compound; case; functional; remark; energy of the overall reaction per atom removed [eV]
GaF3(01-12) at its sixfold site; reaction Ga* + 3 F* + 2 Al(CH3)3(g) → Ga vacancy + GaF(CH3)2(g) + 2 AlF(CH3)2(g) at a top Ga atom (originally bonded to 6 F), 2.01 nm² cell; RPBE//r²SCAN+rVV10; r2SCAN+rVV10 missed its lab check on which materials etch; -0.55